Au2SbSr2 (Immm) by PBEsol => mean atomic volume 26.6 A^3/atom